At the optB88-vdW level, monoclinic La2Ir2RhHg (No. 12) (remark: doubtful: it includes the strain energy of another functional's geometry) shows an energy of mixing from La2Rh3Hg and La2Ir3Hg in the R-3m structure of -4.360 meV/atom.